Computed values

We ran LDA on HgMgTe<sub>2</sub> [C2/m] (remark: doubtful: it includes the strain energy of another functional's geometry) and found that its formation energy is -0.4 eV/atom.
When Al<sub>7</sub>NAs<sub>6</sub> [R3m] is calculated with PBEsol, the formation energy is -0.4 eV/atom.
We ran TM on YNiGe [P4/nmm] (remark: doubtful: it includes the strain energy of another functional's geometry) and found that its formation energy is -0.8 eV/atom.
When BiInSe2 [R3m] is calculated with PBEsol, the formation energy is -0.3 eV/atom.
When ZnPdYLa [F-43m] is calculated with PET-MAD-S 1.6 (machine-learned potential), the formation energy is -0.6 eV/atom.
When Ni<sub>2</sub>NbTa<sub>3</sub> [Fmm2] is calculated with r²SCAN, the formation energy is -0.2 eV/atom.
When InGa4N5 [Imm2] is calculated with PET-OMAD-S (machine-learned potential), the formation energy is -0.5 eV/atom.
When Zn<sub>2</sub>Ca<sub>3</sub>Sr [P4mm] is calculated with PBEsol, the formation energy is -0.1 eV/atom.
When BaNa<sub>4</sub>As<sub>2</sub> [R-3m] is calculated with PET-OMat-S+D3(BJ) (machine-learned potential), the formation energy is -0.6 eV/atom.
When In<sub>2</sub>ZnSc [P4/mmm] is calculated with rMS-RPBEl, the formation energy is -0.4 eV/atom.
We ran HSE06 on BaAuIn [P-6m2] and found that its formation energy is -0.6 eV/atom.
We ran r²SCAN+D3(BJ) on BaSrAl4 [F-43m] and found that its formation energy is -0.2 eV/atom.
When AlSc<sub>2</sub> [I4/mmm] is calculated with PBEsol, the formation energy is -0.3 eV/atom.
We ran LAK on ZnLiKTe<sub>2</sub> [P3m1] and found that its formation energy is -1.0 eV/atom.
When YHBr<sub>2</sub> [P6<sub>3</sub>/mmc] is calculated with PET-MAD-S 1.6+D3(BJ) (machine-learned potential), the formation energy is -1.9 eV/atom.
When Ga<sub>3</sub>InNSb<sub>3</sub> [P3m1] is calculated with PET-MAD-S 1.6 (machine-learned potential), the formation energy is 0.1 eV/atom.
When TlKRb<sub>2</sub>I<sub>4</sub> [P2/m] is calculated with revTPSS (remark: doubtful: it includes the strain energy of another functional's geometry), the formation energy is -1.4 eV/atom.
When AgBaNaGeSe<sub>4</sub> [I-4] is calculated with TM (remark: doubtful: it includes the strain energy of another functional's geometry), the formation energy is -0.9 eV/atom.
When WMo<sub>2</sub>B<sub>6</sub> [R-3m] is calculated with r²SCAN+D3(BJ)-ATM+SOC, the formation energy is -0.2 eV/atom.
When SbTaO<sub>4</sub> [I4<sub>1</sub>/a] is calculated with r²SCAN, the formation energy is -2.2 eV/atom.
We ran PET-OMAD-S (machine-learned potential) on SnSe [P3m1] (remark: doubtful: it includes the strain energy of another functional's geometry) and found that its formation energy is -0.3 eV/atom. As measured, SnSe (Pnma) has a formation enthalpy of -91 kJ/mol.
We ran r²SCAN on Sr<sub>3</sub>CaS<sub>4</sub> [P4/mmm] and found that its formation energy is -2.4 eV/atom.
We ran LDA on Al<sub>3</sub>CuLa<sub>3</sub>Si<sub>2</sub> [P-62m] and found that its formation energy is -0.6 eV/atom.
When ZrNbFe2 [P4/mmm] is calculated with r²SCAN, the formation energy is 0.0 eV/atom.